Computed values

Q: What does PBEsol give for ordered Mg0.25Zn0.75Se0.25Te0.75 (space group R3m, No. 160)?
A: The computed minimum direct band gap is 1.318 eV.

Q: What does HSE06 give for Ni2Ca2O5 (space group P4/mmm, No. 123) ((110) plane strained biaxially by +2.4%) (remark: doubtful)?
A: The computed minimum direct band gap is 0.819 eV.

Task: estimate the HSE06 result for Cd3Al2O6 (space group R3m) (on the lattice of Mg3Al2O6).
Answer: computed minimum direct band gap 1.923 eV

Q: What does HSE06 give for Au2CdSiSeTe3 (space group P1)?
A: The computed minimum direct band gap is 1.347 eV.

Q: What does PBE0 give for CuAu-ordered CuInS2 (space group P-4m2) (+1.6% biaxial strain in the (001) plane, other dimensions held)?
A: The computed minimum direct band gap is 1.156 eV and the median optical transition energy E_med is 5.736 eV.
Experimentally, unstrained CuInS2 (chalcopyrite, I-42d) has a band gap of 1.5 eV (298 K).

Task: estimate the HSE06+D3 result for C8Br8O2Te2 (space group P-1, No. 2).
Answer: computed minimum direct band gap 1.685 eV

Q: What does AM05 give for SrHfPb2O6 (space group F-43m)?
A: The computed minimum direct band gap is 2.694 eV.

Q: What does MS-PBEl give for CaB2Se4 (space group Cccm, No. 66) (constrained to the CaB2S4 lattice)?
A: The computed minimum direct band gap is 1.642 eV.

Task: estimate the evGW0@r2SCAN result for C4H6O2 (space group P21/c, No. 14) (at 6 GPa).
Answer: computed minimum direct band gap 8.629 eV

Task: estimate the r2SCANh result for Hf2Sr3S7 (space group I4/mmm, No. 139) (constrained to the Ba3Hf2S7 lattice).
Answer: computed minimum direct band gap 2.006 eV

Q: What does HSE03 give for TaNa3F8 (space group C2/c, No. 15)?
A: The computed minimum direct band gap is 6.839 eV.

Task: estimate the PBE0@PBE result for TeI4 (space group I41/amd, No. 141).
Answer: computed minimum direct band gap 3.100 eV

Task: estimate the RS-DDH+SOC result for ZrPbO3 (space group Amm2, No. 38).
Answer: computed minimum direct band gap 4.001 eV

Task: estimate the rVV10 result for C18H16S2 (space group P21/c, No. 14) (at 3 GPa) (remark: doubtful: the cell isn't fully relaxed).
Answer: computed minimum direct band gap 2.414 eV

Task: estimate the PBEsol+D3 result for GeAsSe (space group Pnna, No. 52).
Answer: computed minimum direct band gap 1.590 eV

Q: What does HSE06 give for macedonite (TiPbO3)?
A: The computed minimum direct band gap is 3.960 eV and the harmonic mean of the directional hole effective masses is 0.549 m0.

Q: What does GW (G0W0 from PBEsol) give for CdHgZnS3 (space group P3m1)?
A: The computed minimum direct band gap is 1.034 eV.

Q: What does HSE06@PBE give for ordered Hf0.75Zr0.25O2 (space group P-4m2, No. 115) ((110) plane strained biaxially by -1%)?
A: The computed minimum direct band gap is 6.392 eV.

Task: estimate the evGW@r2SCAN result for C6H8B2O4 (space group P-1, No. 2) ((010) plane strained biaxially by +2.4%).
Answer: computed minimum direct band gap 6.692 eV

Task: estimate the MS-PBEl result for In5BiS9 (space group Cm).
Answer: computed minimum direct band gap 1.997 eV

Task: estimate the HSE06 result for Al5GaAs4Sb2 (space group P3m1, No. 156) (+5.4% shear deformation between [0001] and [1-100]).
Answer: computed minimum direct band gap 0.562 eV, E_strained − E_unstrained 7.183 meV per atom and shearing stress (τ) 1.699 GPa

Q: What does LDA give for C6H2Br2N2O (space group P212121, No. 19) (at 1 GPa)?
A: The computed minimum direct band gap is 1.815 eV.

Q: What does HSE06 give for Sn3Mg3Se2Te4 (space group C2/m, No. 12) (+1% uniaxial strain parallel to [001])?
A: The computed minimum direct band gap is 0.826 eV.

Task: estimate the DD-RSH-CAM result for NbHf2AlO8 (space group I-4m2, No. 119).
Answer: computed minimum direct band gap 5.296 eV and median optical transition energy E_med 11.32 eV